Computed values

- amorphous SiO2 with 1.4 free OH per nm², etch step (*O)SiF3 + HF(g) + NH3(g) → *OH + NH3(g) + SiF4(g) (HF breaking the last Si-O back bond, with NH3 as the proton's relay; once the site has reacted with 2 HF), at the Si that starts bonded to F at 1.56, F at 1.57, F at 1.58 and O at 1.59 Å, whose 1.59 Å bond breaks, 1.45 nm² cell: HSE06-D3(BJ)//r²SCAN+rVV10 with a ωB97M-V cluster correction (remark: r2SCAN+rVV10 missed its lab check on barriers; a barrierless path may exist; a higher saddle may lie on the way; one patch of a glass that a learned potential made; one site of one small amorphous model; the saddle covers only a later part of the step; the saddle covers only part of the step; the surface is metastable, as it has a lower form) reverse activation energy relative to the adsorbed products 0.12 eV
- Si0.5Ge0.5(100)-(2×1), with one Cl on each dimer atom, etch step (*Ge)2GeCl2 → the surface without it + GeCl2(g) (GeCl2 leaving; once the site has reacted with 1 Cl2), site Ge initially bonded to Cl (2.14 Å), Cl (2.25 Å), Ge (2.43 Å) and Ge (2.53 Å), 1.22 nm² cell: RPBE//r²SCAN+rVV10 (remark: r2SCAN+rVV10 missed its lab check on barriers; a lower path may exist; includes the strain of a crowded layer; one random arrangement of the alloy) reverse activation energy from the adsorbed products 1.42 eV
- GaAs (001) (clean, c(4x4) beta reconstruction), reaction AsH2C(CH3)3(g) → AsHC(CH3)3* + H* (dissociative adsorption) at the two atoms of one dimer (bare As and bare As), central member of a block of dimers, supercell area 1.28 nm²: HSE06-D3(BJ)//r²SCAN+rVV10 (remark: r2SCAN+rVV10 missed its lab check on barriers; other bonds change too) reverse barrier height Eb,rev 0.88 eV
- •Si≡Si3 defect near the HfO2/Si(001) interface, 0.7 Å into the Si from interface 2, the lower (001) face of Si against HfO2, total charge 0, reaction: Si• + HF → Si-F + H: r²SCAN+rVV10 (remark: one path at one site in one model; the released atom ends up bonded, not free; more than one step, with one saddle converged; a carrier stays in the bands, so the reacting atoms have another charge; not checked against measurements) back-reaction barrier, Eb,rev 0.92 eV
- amorphous Si2N2O with 1.7 NH2, 3.4 OH and 3.4 NH per nm², etch step (*NH)(*O)SiF2 + HCl(g) → (*NH)SiClF2 + *OH (HCl breaking the Si-O back bond; once the site has reacted with 1 HF), at the Si that starts bonded to F at 1.58, F at 1.60, O at 1.62 and N at 1.68 Å, whose 1.62 Å bond breaks, 1.18 nm² cell: rev-vdW-DF2//r²SCAN+rVV10 (remark: r2SCAN+rVV10 missed its lab check on barriers; a higher saddle may lie on the way; its edge-sharing tetrahedra may be unusually reactive; one patch of a glass that a learned potential made; one site of one small amorphous model; the saddle covers only a later part of the step; the saddle covers only part of the step; the surface is metastable, as it has a lower form) back-reaction barrier 0.86 eV
- otherwise clean Si (001)-2×1 surface with +3.0% in-plane lattice strain, reaction SiH3* → SiH2* + H* (decomposition of an adsorbed fragment; the group's H moves to a surface Si atom that is two bonds from its site) at the two atoms of one dimer (Si-SiH3 and Si-H), 2.51 nm² supercell: rev-vdW-DF2//r²SCAN+rVV10 (remark: r2SCAN+rVV10 missed its lab check on barriers; a bare dimer is flat rather than buckled in some state; a spin crossing wasn't calculated; its electronic state is in doubt; on this stretched face a flat dimer may be lower) reverse barrier height Eb,rev 0.36 eV
- V_O near the a-Al2O3/a-SiO2 interface, 6.1 Å into the amorphous SiO2 from interface 1, total charge 0, reaction: among the atoms of Si-Si + HF, a step that breaks F-H and forms Si-H and Si-F: RPBE (remark: one path at one site in one model; a more direct path may be much lower; may include a change elsewhere in the stack; not checked against measurements) back-reaction barrier, Eb,rev 3.90 eV
- clean AlN(000-1) surface with aluminum adatoms in a (2×2) arrangement, reaction Al(CH3)3(g) → Al(CH3)2* + CH3* (dissociative adsorption; Al(CH3)2 goes to the N rest atom and CH3 to the Al adatom) at an adatom and the nearest rest atom (bare Al and bare N), 1.00 nm² supercell: rev-vdW-DF2//r²SCAN+rVV10 (remark: r2SCAN+rVV10 missed its lab check on barriers; other bonds change too) reverse barrier height Eb,rev 2.08 eV